{"formula": "Ba2MgPd4In3", "sg": "P-4m2, #115", "xc": "r²SCAN", "width of the hyperbolic region [eV]": 0.00, "average interband ε₂ between 800 and 2500 nm": 32}
{"formula": "Ta4PtSi", "sg": "P4/mcc, #124", "xc": "r²SCAN", "atomic volume [Å3/atom]": 16.8}